DFT results

Q: What does HSE06-D3(BJ)//r²SCAN+rVV10 with a ωB97M-V cluster correction give for the etch step (*O)3SiF + HF(g) + NH3(g) → (*O)2SiF2 + *OH + NH3(g) (HF breaking the Si-O back bond, with NH3 as the proton's relay) on amorphous SiO2 with 4.1 F per nm² (at the Si that starts bonded to F at 1.56, O at 1.61, O at 1.62 and O at 1.64 Å, whose 1.64 Å bond breaks, 1.45 nm² cell) (remark: not checked against measurements; one patch of a glass that a learned potential made; one site of one small amorphous model; the surface is metastable, as it has a lower form)?
A: The co-adsorption energy of both molecules before reaction (negative if bound) is -1.17 eV, the reaction energy (from the separated reactants to the separated products) is -1.19 eV, the reaction energy (from the separated reactants to the adsorbed products, before desorption) is -1.95 eV and the desorption energy of the gaseous product is 0.76 eV.